Calculated properties

Formula & Symmetry & Method & Calculated largest spacing between adjacent energy levels near the Fermi level [eV] & Calculated gap between the highest occupied and lowest unoccupied levels [eV] \\
\hline
Na2ZnSi2O6 & Fdd2 & HSE06 & 5.886 & 5.886 \\